{"compound": "tetragonal Zr4AuGe", "space_group": "P4/mcc, tetragonal", "system": "(101) face, 8.4 Å thick film", "method": "LDA", "density of states within about 0.2 eV of the Fermi energy [states/eV per atom]": 1.100}
{"compound": "orthorhombic Zr2MoSi6", "space_group": "C222, orthorhombic", "system": "(001) face, 20.0 Å thick film", "method": "LDA", "density of states within about 0.2 eV of the Fermi energy [states/eV per atom]": 0.402}
{"compound": "tetragonal TiRh8", "space_group": "I4/mmm, tetragonal", "system": "(110) face, 11.4 Å thick film", "method": "PBEsol", "density of states within about 0.2 eV of the Fermi energy [states/eV per atom]": 1.426}
{"compound": "Ni3Te2Se4", "space_group": "C2/m", "system": "(010) surface, 5.5 Å film", "method": "HSE06", "density of states within about 0.2 eV of the Fermi energy [states/eV per atom]": 0.439}